Simulation summary

crystal  space group  system  method  remark  substitution energy [eV]
α-quartz SiO2  P3121  Ge substituting for Si, 1 in 9  MACE-MPA-0 (machine-learned potential)  -  3.68
Cd8S5Se3  P3m1  Br substituting for S (site 3 of 5), 1 in 15  SevenNet-0+D3(BJ) (machine-learned potential)  -  -0.28
cubic Laves phase Cu2Mg  -  substitutional nickel on the copper site, substitution level 1/16  RPBE  doubtful: it includes the strain energy of another functional's geometry  0.01
willemite-II Si3N4  I-43d  C substituting for N, 1 in 16  PET-OMat-S+D3(BJ) (machine-learned potential)  -  3.26
Ni2CoSi6  P-3m1  substitutional germanium on the silicon site (next to 3 Co, 1 Ni and 6 Si), substitution level 1/24  PET-OMat-S (machine-learned potential)  -  0.62
CdZn5O6  Pmm2  In substituting for Zn (site 1 of 3), 1 in 10  vdW-DF-cx  doubtful: it includes the strain energy of another functional's geometry  0.63
NbHfCN  R3m  substitutional tungsten on the niobium site, substitution level 1/7  PBEsol  -  1.71
Cu4KS3  P4/mmm  substitutional selenium on the sulfur site (8-fold site), substitution level 1/12  rSCAN  doubtful: it includes the strain energy of another functional's geometry  0.22
Sn2S3Se  P3m1  substitutional antimony on the selenium site, substitution level 1/4  PBEsol+D3(BJ)  doubtful: it includes the strain energy of another functional's geometry  1.55
2H-TaS2  P63/mmc  Bi substituting for S, 1 in 16  optB88-vdW  doubtful: it includes the strain energy of another functional's geometry  2.80
YNaS2  R-3m  substitutional cadmium on the sodium site, substitution level 1/7  r²SCAN  -  2.95
In3AlN4  P-43m  substitutional iron on the aluminum site, substitution level 1/4  PBEsol  -  3.68